DFT results

When C<sub>8</sub>H<sub>10</sub>N<sub>4</sub>O<sub>5</sub> [P-1] is calculated with r²SCAN+rVV10, the elastic tensor component C<sub>45</sub> is -2.0 GPa, the elastic tensor component C<sub>46</sub> is -1.5 GPa and the elastic tensor component C<sub>56</sub> is -1.4 GPa.

We ran r²SCAN+rVV10 on C<sub>10</sub>H<sub>14</sub>N<sub>2</sub>O<sub>2</sub>S [P-1] and found that its elastic tensor component C<sub>11</sub> is 20.0 GPa, its elastic tensor component C<sub>12</sub> is 10.1 GPa, its elastic tensor component C<sub>13</sub> is 6.7 GPa, its elastic tensor component C<sub>22</sub> is 19.5 GPa, its elastic tensor component C<sub>23</sub> is 7.6 GPa and its elastic tensor component C<sub>33</sub> is 16.8 GPa.

We ran r2SCAN on HfZrNiSi2 [C2/m] and found that its elastic tensor component C<sub>46</sub> is 13.2 GPa.

When Ba<sub>4</sub>Zn<sub>2</sub>Al<sub>3</sub> [C2/m] is calculated with r2SCAN, the elastic tensor component C<sub>44</sub> is 13.7 GPa, the elastic tensor component C<sub>55</sub> is 17.5 GPa, the elastic tensor component C<sub>66</sub> is 19.4 GPa, the elastic tensor component C<sub>15</sub> is -2.6 GPa, the elastic tensor component C<sub>25</sub> is -3.4 GPa and the elastic tensor component C<sub>35</sub> is 5.1 GPa.

We ran r2SCAN on Er<sub>10</sub>Mn<sub>13</sub>C<sub>18</sub> [I-43m] and found that its elastic tensor component C<sub>11</sub> is 317 GPa, its elastic tensor component C<sub>12</sub> is 68.6 GPa and its elastic tensor component C<sub>44</sub> is 90.6 GPa.

We ran r²SCAN+rVV10 on Rb3La3PaSe8 [R-3m] and found that its elastic tensor component C<sub>11</sub> is 67.6 GPa, its elastic tensor component C<sub>12</sub> is 20.1 GPa, its elastic tensor component C<sub>13</sub> is 17.7 GPa, its elastic tensor component C<sub>33</sub> is 43.2 GPa, its elastic tensor component C<sub>44</sub> is 16.7 GPa and its elastic tensor component C<sub>14</sub> is -6.2 GPa.

We ran r²SCAN+U on MgV<sub>4</sub>O<sub>10</sub> [P-1] and found that its elastic tensor component C<sub>45</sub> is -0.5 GPa, its elastic tensor component C<sub>46</sub> is -4.9 GPa and its elastic tensor component C<sub>56</sub> is 6.5 GPa.

When Ca<sub>5</sub>MgCu<sub>2</sub> [Immm] is calculated with r2SCAN, the elastic tensor component C<sub>44</sub> is 14.2 GPa, the elastic tensor component C<sub>55</sub> is 16.7 GPa and the elastic tensor component C<sub>66</sub> is 5.1 GPa.